[r²SCAN+rVV10] hydroxylated monoclinic HfO2(-111) surface (2.3 terminal OH/nm², 2.3 bridging OH/nm²), Cl atom (in Cl4W; bonded to W, and to Hf of the surface; Cl-W 2.64 Å, Cl-surface Hf 2.59 Å) of the adsorbed product of the step O-H* + WCl5 → O-WCl4* + HCl, θ = 0.76 nm⁻² (remark: the product may have lower forms): vertical distance above the highest heavy atom of the adsorbate-free surface = 1.1 Å
[r²SCAN+rVV10] pristine (0001) facet of α-phase Al2O3, Cl atom (bonded to W; Cl-W 2.29 Å) of intact adsorbed WOCl4, θ = 0.73 nm⁻² (remark: partly dissociated, with a bond stretched by over 18%; at best metastable, as a reacted form is lower; a bond of the surface opens): vertical distance above the highest heavy atom of the adsorbate-free surface = 4.7 Å